Formula	Case	Theory	Remark	Molecular adsorption energy (negative if bound) [eV]
amorphous Si₃N₄ with surface densities of 4.3 NH₂ and 4.3 NH per nm²	(2,4-dimethylpentadienyl)(ethylcyclopentadienyl)ruthenium adsorbed, 1.16 nm² cell	HSE06-D3(BJ)//r2SCAN+rVV10	not checked against measurements; one patch of a glass that a learned potential made; the slab has a lower form	-1.09
amorphous TiO₂ with 4.1 OH/nm²	bis(cyclopentadienyl)ruthenium adsorbed, 1.46 nm² cell	r2SCAN+rVV10	not checked against measurements; one patch of a glass that a learned potential made	-1.06
bare tungsten(110)	trichloro(cyclopentadienyl)hafnium adsorbed on a full inhibitor layer of aniline (bound by aniline → C6H6N* + ½ H2; 2.0 per nm²), less one molecule per cell,, 1.48 nm² cell	rev-vdW-DF2//r2SCAN+rVV10	not checked against measurements	-2.33
model SiOCH: methylated a-SiO₂, 2.8 Si-CH₃ nm⁻², 1.4 OH nm⁻²	bis(ethylcyclopentadienyl)ruthenium adsorbed, 1.45 nm² cell	ωB97M-V//r2SCAN+rVV10	not checked against measurements; one patch of a glass that a learned potential made; the slab may have a lower form	-0.90
a-WO₃ with 4.1 OH/nm² (W native oxide model)	butanethiol adsorbed, 1.46 nm² cell	HSE06-D3(BJ)//r2SCAN+rVV10	not checked against measurements; one patch of a glass that a learned potential made	-1.01
bare ruthenium(0001)	butyl(dimethylamino)dimethylsilane adsorbed, 1.01 nm² cell	r2SCAN+rVV10	crowded by its periodic images	-1.82
bare copper(111)	butyltrihydroxysilane adsorbed, 0.88 nm² cell	rev-vdW-DF2//r2SCAN+rVV10	this method missed its lab check on desorption; crowded by its periodic images	-0.82
clean TiN(100)	MoO2Cl2 adsorbed, 1.16 nm² cell	RPBE//r2SCAN+rVV10	not checked against measurements	-2.44
amorphous Al2O3 with 7.2 OH per nm²	Mo(CO)6 adsorbed on a full inhibitor layer of benzenethiol (bound by PhSH + OH* → C6H5S* + H2O; 2.7 per nm²), less one molecule per cell,, 1.11 nm² cell	rev-vdW-DF2//r2SCAN+rVV10	not checked against measurements; a better pose may have been missed; one patch of a glass that a learned potential made; the slab has a lower form	-0.56
amorphous HfO₂ with 6.7 OH/nm²	(benzene)(1,3-cyclohexadiene)ruthenium adsorbed, 1.19 nm² cell	rev-vdW-DF2//r2SCAN+rVV10	not checked against measurements; one patch of a glass that a learned potential made	-1.01